Simulation summary

CoNiSi4 (P4/mmm), -2.4% biaxial strain parallel to (001) by MACE-MPA-0 (machine-learned potential) → energy relative to the unstrained cell 9.290 meV/atom, mean in-plane stress, positive in tension -4.762 GPa
ordered MoSe0.5S1.5, 2D sheet by PBE (remark: doubtful) → hole mass (harmonic mean over directions) 0.584 m_e
Co (Fd-3m) by PBEsol → magnetic moment 1.70 μB/atom [experiment: Co (hcp, P63/mmc): saturation moment per atom 1.7 μB]
Hf2NbCr2N5 (R3m) by LDA → density of states within about 0.2 eV of the Fermi level 0.469 states/eV per atom, spin polarisation near the Fermi level 14.16 %, largest spin moment on one atom 1.895 μB